Calculated properties

r2SCAN+rVV10 run on RbHf₂Se₆ (space group Immm) finished: volume = 25.2 Å³ per atom
Meep, on r2SCAN with the gap of HSE06 run on BaLaMgRuO6 (space group F-43m), gap: HSE06, wavelength: 390, period: 100, width: 30, height: 150 finished: wire-grid extinction ratio at 390 nm = 7.1 dB, wire-grid transmittance at 390 nm = 82 %
r2SCAN meta-GGA run on Nd₃NTe₃ (space group Pnma) finished: lattice thermal conductivity along a at 300 K by the Boltzmann equation in r2SCAN = 0.92 W/(m K), lattice thermal conductivity along b at 300 K by the Boltzmann equation in r2SCAN = 2.18 W/(m K), lattice thermal conductivity along c at 300 K by the Boltzmann equation in r2SCAN = 0.90 W/(m K), free path beyond which half of the heat is carried at 300 K by the Boltzmann equation in r2SCAN = 17.4 nm, mean lattice thermal conductivity with one isotope of each element at 300 K by the Boltzmann equation in r2SCAN = 1.35 W/(m K), share of the heat-carrying phonons' scattering that is by four-phonon collisions at 300 K by the Boltzmann equation in r2SCAN = 5.2 %
r2SCAN+rVV10 run on SnS₂ (space group R3̄m), (0001) surface plane finished: ionization potential = 7.08 eV [measured: SnS2 (P-3m1): ionisation energy = 6.54 eV]
r2SCANh run on InB₃O₆ (space group C2) finished: electronic permittivity = 2.58, lowest optical vibration at Γ = 139 cm⁻¹, highest vibration at Γ, with the longitudinal shift = 1597 cm⁻¹
r2SCAN meta-GGA run on FeB₄ (space group Pnnm) finished: width of the hyperbolic range of photon energy = 0.00 eV, chroma C* = 9, lightness L* = 67, redness a* = -4, yellowness b* = -8, least plasma energy over polarisations = 2.41 eV
HSE06 hybrid DFT run on Ca₂Mn₃O₈ (space group C2/m) finished: calculated least direct gap = 3.57 eV
Boltzmann equation in r2SCAN+U run on BaCo(PO₄)F (space group P2₁2₁2₁) (remark: without scattering by spins) finished: ratio of the best direction's lattice thermal conductivity to the worst's at 300 K by the Boltzmann equation in r2SCAN+U = 1.19, lattice thermal conductivity in its worst direction at 300 K by the Boltzmann equation in r2SCAN+U = 1.62 W/(m K), mean lattice thermal conductivity in r2SCAN+U at 300 K = 1.73 W/(m K)